Relaxed structures from a DFT study of Sc on Si's site at the Si core of the Lomer edge dislocation in SiC (F-43m)

They can include metastable forms and reference structures, such as a clean host or a free molecule. Learned potentials proposed many of the starting structures, and made any amorphous part.

The defect in the dipole's cell (C280ScSi279, charge +1, net moment 1.7 μB), relaxed in r2SCAN:
560
Lattice="15.3561 -15.482 -1.5404 15.3562 15.482 1.5401 0 0 12.3218" pbc="T T T"
Si 15.316 -13.822 0.001
C 13.916 -12.655 0.001
C 16.969 -12.728 0.001
Si 15.746 -9.398 0.001
Si 18.821 -9.437 0.001
Si 12.738 -9.323 0.001
Si 9.729 -9.211 0.001
C 14.275 -8.266 0
C 17.308 -8.301 -0.001
C 20.411 -8.32 -0.015
C 8.188 -8.198 0.001
C 11.271 -8.211 0.001
Si 6.647 -5.167 0.001
Si 9.727 -5.167 0
Si 12.736 -5.076 0
Si 15.731 -4.99 0
Si 18.817 -4.943 -0.001
Si 21.966 -4.875 0
Si 25.123 -4.875 0
C 8.188 -4.184 0
C 5.177 -4.064 0.001
C 11.198 -4.064 0
C 14.165 -3.908 0
C 17.212 -3.857 -0.001
C 20.337 -3.786 -0.001
C 26.751 -3.787 0.001
C 23.544 -3.688 0
Si 7.035 -1.05 -0.004
Si 9.339 -1.049 -0.005
Si 4.169 -0.689 -0.004
Si 12.204 -0.689 -0.005
Si 1.126 -0.584 0.002
Si 15.248 -0.583 0
Si 18.353 -0.516 -0.001
Si 28.735 -0.516 0.001
Si 21.549 -0.366 0
Si 25.54 -0.366 0.001
C 8.188 2.193 1.35
C 15.069 -14.907 1.541
Si 14.071 -11.567 1.541
Si 17.112 -11.63 1.541
C 18.724 -10.561 1.541
C 15.653 -10.492 1.541
C 12.674 -10.377 1.541
Si 8.187 -7.186 1.541
Si 11.273 -7.19 1.541
Si 14.287 -7.199 1.541
Si 17.323 -7.191 1.54
Si 20.427 -7.19 1.54
Si 23.544 -7.199 1.541
C 6.641 -6.18 1.541
C 9.735 -6.18 1.541
C 12.778 -6.121 1.54
C 15.785 -6.081 1.54
C 18.86 -6.065 1.54
C 21.986 -6.027 1.541
Si 8.187 -3.182 1.539
Si 5.249 -3.022 1.54
Si 11.125 -3.022 1.539
Si 14.04 -2.825 1.54
Si 17.093 -2.758 1.54
Si 20.255 -2.665 1.54
Si 26.834 -2.665 1.541
Si 23.545 -2.536 1.541
C 6.771 -2.056 1.538
C 9.603 -2.055 1.538
C 3.928 -1.764 1.541
C 12.446 -1.762 1.54
C 15.462 -1.669 1.54
C 18.557 -1.61 1.54
C 28.531 -1.611 1.541
C 21.77 -1.478 1.54
C 25.318 -1.478 1.541
Si 6.234 1.399 1.517
Si 10.14 1.4 1.517
Si 3.052 1.596 1.542
Si 13.321 1.596 1.541
Si 16.414 1.66 1.54
Si 19.438 1.755 1.54
Si 27.651 1.755 1.541
Si 22.256 2.081 1.54
Si 24.834 2.081 1.541
C 4.791 2.651 1.542
C 11.584 2.651 1.542
C 14.763 2.753 1.541
C 17.817 2.826 1.541
C 20.704 3.044 1.54
C 26.386 3.045 1.541
C 23.544 3.32 1.541
Si 6.59 5.979 1.549
Si 9.786 5.979 1.549
Si 12.91 6.045 1.542
Si 15.986 6.084 1.542
Si 18.994 6.159 1.541
Si 22.002 6.272 1.541
C 8.188 7.121 1.543
C 11.321 7.161 1.526
C 14.424 7.18 1.541
C 17.457 7.215 1.541
C 20.461 7.272 1.541
Si 18.995 10.406 1.541
Si 12.915 10.539 1.54
Si 16 10.492 1.541
C 14.52 11.625 1.541
C 17.567 11.573 1.542
Si 15.316 -13.822 3.082
C 13.916 -12.655 3.081
C 16.969 -12.728 3.081
Si 15.746 -9.398 3.08
Si 18.821 -9.437 3.08
Si 12.738 -9.323 3.081
Si 9.729 -9.211 3.081
C 14.275 -8.266 3.081
C 17.307 -8.301 3.081
C 20.411 -8.32 3.096
C 8.188 -8.198 3.081
C 11.271 -8.211 3.081
Si 6.648 -5.165 3.081
Si 9.726 -5.166 3.081
Si 12.735 -5.076 3.081
Si 15.731 -4.99 3.081
Si 18.817 -4.943 3.082
Si 21.966 -4.875 3.081
Si 25.123 -4.875 3.081
C 8.188 -4.182 3.081
C 5.178 -4.062 3.082
C 11.198 -4.062 3.081
C 14.164 -3.907 3.08
C 17.211 -3.856 3.081
C 20.337 -3.786 3.081
C 26.751 -3.787 3.082
C 23.544 -3.688 3.081
Si 7.037 -1.053 3.081
Si 9.336 -1.052 3.081
Si 4.177 -0.684 3.082
Si 12.195 -0.683 3.081
Si 1.129 -0.584 3.082
Si 15.245 -0.583 3.08
Si 18.352 -0.516 3.08
Si 28.736 -0.516 3.082
Si 21.549 -0.366 3.08
Si 25.541 -0.366 3.082
C 5.902 0.365 3.081
C 10.473 0.365 3.081
C 2.802 0.512 3.082
C 13.573 0.513 3.081
C 16.662 0.575 3.08
C 19.76 0.672 3.08
C 27.328 0.672 3.082
C 22.727 1.067 3.08
C 24.362 1.067 3.081
Sc 8.187 3.583 3.082
Si 4.886 3.787 3.081
Si 11.489 3.787 3.081
Si 14.619 3.852 3.081
Si 17.661 3.915 3.08
Si 20.611 4.096 3.08
Si 26.478 4.096 3.081
Si 23.544 4.284 3.081
C 6.432 4.909 3.081
C 9.943 4.909 3.081
C 13.007 4.92 3.081
C 16.079 4.99 3.081
C 19.059 5.104 3.081
C 22.015 5.267 3.081
C 25.074 5.267 3.081
Si 11.305 8.292 3.081
Si 14.409 8.291 3.082
Si 17.444 8.284 3.082
Si 20.458 8.292 3.081
C 12.872 9.416 3.082
C 15.946 9.4 3.082
C 18.954 9.361 3.082
C 9.746 9.455 3.081
Si 14.638 12.724 3.082
Si 17.69 12.657 3.082
C 16.268 13.812 3.082
C 15.067 -14.907 4.622
Si 14.076 -11.567 4.621
Si 17.126 -11.633 4.62
C 18.763 -10.561 4.62
C 15.666 -10.492 4.621
C 12.678 -10.378 4.621
Si 8.187 -7.186 4.621
Si 11.274 -7.191 4.621
Si 14.288 -7.199 4.621
Si 17.324 -7.19 4.622
Si 20.426 -7.187 4.626
Si 23.544 -7.2 4.618
C 6.64 -6.18 4.621
C 9.735 -6.18 4.621
C 12.779 -6.121 4.621
C 15.786 -6.082 4.621
C 18.86 -6.063 4.626
C 21.987 -6.027 4.623
Si 8.187 -3.182 4.623
Si 5.249 -3.022 4.623
Si 11.125 -3.022 4.622
Si 14.04 -2.825 4.621
Si 17.094 -2.758 4.621
Si 20.255 -2.665 4.621
Si 26.834 -2.665 4.622
Si 23.545 -2.535 4.621
C 6.771 -2.056 4.624
C 9.603 -2.055 4.624
C 3.928 -1.764 4.622
C 12.446 -1.762 4.622
C 15.462 -1.669 4.621
C 18.557 -1.61 4.621
C 28.531 -1.61 4.622
C 21.77 -1.478 4.621
C 25.318 -1.478 4.622
Si 6.232 1.399 4.645
Si 10.14 1.399 4.645
Si 3.052 1.596 4.621
Si 13.322 1.596 4.62
Si 16.415 1.66 4.621
Si 19.438 1.755 4.62
Si 27.651 1.756 4.622
Si 22.256 2.081 4.62
Si 24.834 2.081 4.622
C 4.791 2.651 4.62
C 11.584 2.651 4.62
C 14.763 2.753 4.621
C 17.817 2.826 4.621
C 20.704 3.044 4.621
C 26.386 3.045 4.621
C 23.544 3.32 4.621
Si 6.589 5.979 4.613
Si 9.786 5.979 4.613
Si 12.91 6.045 4.621
Si 15.986 6.084 4.621
Si 18.994 6.159 4.621
Si 22.002 6.272 4.621
C 8.188 7.121 4.619
C 11.321 7.161 4.637
C 14.424 7.18 4.623
C 17.457 7.215 4.622
C 20.461 7.272 4.622
Si 18.996 10.407 4.622
Si 12.915 10.539 4.623
Si 16 10.492 4.622
C 14.52 11.625 4.623
C 17.567 11.574 4.622
C 8.19 2.192 4.814
Si 15.316 -13.822 6.162
C 13.917 -12.654 6.162
C 16.97 -12.727 6.162
Si 15.751 -9.399 6.161
Si 18.831 -9.442 6.16
Si 12.74 -9.323 6.161
Si 9.73 -9.211 6.161
C 14.278 -8.268 6.161
C 17.315 -8.305 6.161
C 20.432 -8.348 6.161
C 8.188 -8.198 6.161
C 11.272 -8.211 6.161
Si 6.647 -5.167 6.162
Si 9.727 -5.167 6.162
Si 12.736 -5.077 6.161
Si 15.732 -4.99 6.161
Si 18.818 -4.943 6.163
Si 21.967 -4.875 6.162
Si 25.122 -4.875 6.162
C 8.188 -4.184 6.162
C 5.176 -4.064 6.162
C 11.199 -4.064 6.161
C 14.165 -3.908 6.161
C 17.212 -3.856 6.162
C 20.338 -3.786 6.162
C 26.75 -3.787 6.163
C 23.544 -3.688 6.162
Si 7.035 -1.05 6.167
Si 9.339 -1.05 6.167
Si 4.168 -0.69 6.167
Si 12.204 -0.688 6.167
Si 1.126 -0.584 6.162
Si 15.248 -0.583 6.161
Si 18.353 -0.516 6.161
Si 28.735 -0.516 6.162
Si 21.549 -0.365 6.161
Si 25.54 -0.365 6.162
C 5.873 0.349 6.176
C 10.502 0.349 6.177
C 2.797 0.511 6.162
C 13.578 0.512 6.161
C 16.664 0.575 6.161
C 19.761 0.672 6.161
C 27.327 0.672 6.162
C 22.728 1.067 6.161
C 24.362 1.067 6.162
Si 8.188 3.584 6.177
Si 4.909 3.759 6.158
Si 11.466 3.759 6.158
Si 14.605 3.849 6.16
Si 17.656 3.915 6.161
Si 20.609 4.096 6.161
Si 26.48 4.096 6.162
Si 23.544 4.284 6.161
C 6.597 4.785 6.156
C 9.779 4.785 6.157
C 12.969 4.92 6.16
C 16.066 4.99 6.161
C 19.055 5.104 6.161
C 22.014 5.267 6.161
C 25.075 5.266 6.161
Si 11.306 8.295 6.167
Si 14.408 8.292 6.163
Si 17.443 8.284 6.162
Si 20.457 8.292 6.161
C 12.872 9.418 6.167
C 15.945 9.399 6.163
C 18.953 9.361 6.162
C 9.745 9.454 6.163
Si 14.638 12.724 6.163
Si 17.69 12.657 6.162
C 16.268 13.812 6.162
C 15.068 -14.907 7.702
Si 14.077 -11.567 7.702
Si 17.126 -11.633 7.702
C 18.763 -10.561 7.701
C 15.667 -10.491 7.701
C 12.679 -10.377 7.701
Si 8.187 -7.187 7.702
Si 11.275 -7.191 7.701
Si 14.29 -7.2 7.701
Si 17.328 -7.193 7.701
Si 20.436 -7.2 7.701
Si 23.544 -7.201 7.702
C 6.64 -6.182 7.702
C 9.736 -6.182 7.701
C 12.78 -6.122 7.701
C 15.789 -6.084 7.701
C 18.867 -6.072 7.701
C 21.989 -6.031 7.701
Si 8.187 -3.185 7.703
Si 5.248 -3.025 7.703
Si 11.126 -3.025 7.702
Si 14.042 -2.827 7.702
Si 17.094 -2.757 7.701
Si 20.255 -2.664 7.701
Si 26.833 -2.664 7.702
Si 23.545 -2.534 7.702
C 6.771 -2.06 7.704
C 9.604 -2.06 7.704
C 3.924 -1.768 7.705
C 12.45 -1.768 7.704
C 15.463 -1.669 7.701
C 18.558 -1.609 7.701
C 28.53 -1.61 7.702
C 21.771 -1.477 7.701
C 25.318 -1.478 7.702
Si 6.218 1.419 7.706
Si 10.155 1.42 7.706
Si 3.047 1.594 7.702
Si 13.327 1.595 7.701
Si 16.415 1.66 7.701
Si 19.438 1.756 7.701
Si 27.651 1.756 7.702
Si 22.256 2.082 7.701
Si 24.834 2.082 7.702
C 8.188 2.379 7.726
C 4.781 2.652 7.702
C 11.595 2.652 7.702
C 14.762 2.755 7.702
C 17.816 2.827 7.702
C 20.703 3.045 7.701
C 26.386 3.045 7.702
C 23.544 3.32 7.702
Si 6.624 5.955 7.698
Si 9.752 5.955 7.698
Si 12.901 6.04 7.701
Si 15.981 6.083 7.701
Si 18.991 6.159 7.701
Si 22.001 6.272 7.701
C 8.188 7.117 7.7
C 11.3 7.133 7.702
C 14.416 7.176 7.702
C 17.454 7.214 7.702
C 20.46 7.271 7.702
Si 18.994 10.406 7.702
Si 12.914 10.539 7.705
Si 15.999 10.492 7.703
C 14.519 11.625 7.704
C 17.566 11.573 7.703
Si 15.316 -13.822 9.243
C 13.917 -12.654 9.242
C 16.97 -12.727 9.242
Si 15.751 -9.399 9.242
Si 18.831 -9.442 9.243
Si 12.741 -9.323 9.242
Si 9.73 -9.211 9.242
C 14.278 -8.268 9.241
C 17.315 -8.305 9.242
C 20.432 -8.348 9.242
C 8.188 -8.198 9.242
C 11.272 -8.211 9.242
Si 6.647 -5.168 9.242
Si 9.727 -5.169 9.242
Si 12.737 -5.078 9.241
Si 15.733 -4.991 9.241
Si 18.818 -4.943 9.239
Si 21.967 -4.875 9.241
Si 25.122 -4.875 9.242
C 8.188 -4.187 9.242
C 5.176 -4.066 9.242
C 11.199 -4.066 9.241
C 14.167 -3.911 9.241
C 17.213 -3.857 9.239
C 20.338 -3.786 9.24
C 26.75 -3.787 9.241
C 23.544 -3.688 9.241
Si 7.035 -1.05 9.242
Si 9.338 -1.05 9.242
Si 4.171 -0.688 9.242
Si 12.202 -0.687 9.242
Si 1.126 -0.585 9.243
Si 15.248 -0.584 9.241
Si 18.353 -0.516 9.241
Si 28.735 -0.516 9.243
Si 21.549 -0.365 9.241
Si 25.54 -0.365 9.243
C 5.89 0.362 9.242
C 10.485 0.363 9.242
C 2.799 0.511 9.242
C 13.576 0.512 9.242
C 16.663 0.576 9.241
C 19.761 0.673 9.241
C 27.328 0.673 9.243
C 22.727 1.067 9.241
C 24.362 1.067 9.242
Si 8.188 3.61 9.242
Si 4.908 3.76 9.242
Si 11.467 3.76 9.242
Si 14.605 3.849 9.242
Si 17.655 3.915 9.241
Si 20.609 4.096 9.241
Si 26.481 4.096 9.242
Si 23.544 4.284 9.242
C 6.598 4.788 9.242
C 9.778 4.788 9.242
C 12.969 4.92 9.242
C 16.065 4.99 9.242
C 19.054 5.104 9.242
C 22.014 5.267 9.242
C 25.075 5.267 9.242
Si 11.296 8.282 9.242
Si 14.404 8.289 9.242
Si 17.441 8.282 9.242
Si 20.456 8.291 9.242
C 12.865 9.41 9.242
C 15.942 9.397 9.242
C 18.951 9.359 9.242
C 9.744 9.451 9.242
Si 14.638 12.725 9.243
Si 17.688 12.654 9.244
C 16.268 13.812 9.243
C 15.067 -14.907 10.782
Si 14.076 -11.567 10.783
Si 17.126 -11.633 10.784
C 18.763 -10.561 10.783
C 15.666 -10.492 10.782
C 12.678 -10.378 10.782
Si 8.187 -7.187 10.782
Si 11.274 -7.191 10.782
Si 14.289 -7.199 10.782
Si 17.325 -7.191 10.781
Si 20.426 -7.187 10.777
Si 23.544 -7.2 10.786
C 6.64 -6.181 10.783
C 9.736 -6.181 10.782
C 12.779 -6.122 10.782
C 15.787 -6.082 10.781
C 18.86 -6.064 10.776
C 21.987 -6.028 10.78
Si 8.187 -3.185 10.78
Si 5.248 -3.025 10.782
Si 11.126 -3.025 10.78
Si 14.043 -2.828 10.78
Si 17.095 -2.758 10.78
Si 20.255 -2.665 10.781
Si 26.834 -2.665 10.782
Si 23.545 -2.535 10.782
C 6.771 -2.06 10.78
C 9.604 -2.06 10.779
C 3.924 -1.769 10.78
C 12.45 -1.768 10.779
C 15.464 -1.67 10.781
C 18.558 -1.61 10.781
C 28.53 -1.611 10.783
C 21.771 -1.478 10.781
C 25.318 -1.478 10.782
Si 6.218 1.419 10.778
Si 10.155 1.42 10.778
Si 3.047 1.594 10.783
Si 13.327 1.595 10.782
Si 16.415 1.66 10.781
Si 19.438 1.756 10.781
Si 27.651 1.756 10.783
Si 22.256 2.082 10.781
Si 24.834 2.082 10.783
C 8.189 2.38 10.757
C 4.781 2.652 10.782
C 11.595 2.652 10.782
C 14.762 2.755 10.782
C 17.816 2.827 10.782
C 20.703 3.045 10.782
C 26.386 3.045 10.782
C 23.544 3.32 10.782
Si 6.624 5.955 10.786
Si 9.752 5.955 10.786
Si 12.901 6.04 10.784
Si 15.981 6.083 10.783
Si 18.991 6.159 10.782
Si 22.001 6.272 10.782
C 8.188 7.117 10.783
C 11.3 7.133 10.783
C 14.416 7.176 10.783
C 17.453 7.214 10.783
C 20.46 7.271 10.782
Si 18.993 10.404 10.782
Si 12.914 10.539 10.781
Si 15.998 10.491 10.782
C 14.519 11.625 10.781
C 17.564 11.57 10.783
C 5.873 0.349 12.308
C 10.501 0.35 12.308
C 2.797 0.511 12.323
C 13.578 0.512 12.322
C 16.664 0.575 12.322
C 19.761 0.672 12.321
C 27.327 0.672 12.323
C 22.728 1.067 12.321
C 24.362 1.067 12.323
Si 8.188 3.582 12.307
Si 4.91 3.759 12.326
Si 11.465 3.759 12.326
Si 14.605 3.849 12.323
Si 17.655 3.915 12.322
Si 20.609 4.096 12.322
Si 26.48 4.096 12.323
Si 23.544 4.284 12.322
C 6.597 4.784 12.327
C 9.778 4.784 12.328
C 12.969 4.92 12.324
C 16.066 4.99 12.323
C 19.055 5.104 12.323
C 22.014 5.267 12.322
C 25.075 5.267 12.322
Si 11.306 8.295 12.318
Si 14.407 8.291 12.322
Si 17.443 8.283 12.323
Si 20.457 8.291 12.322
C 12.872 9.418 12.318
C 15.945 9.399 12.323
C 18.952 9.36 12.323
C 9.745 9.454 12.321
Si 14.637 12.724 12.323
Si 17.688 12.654 12.322
C 16.267 13.811 12.323
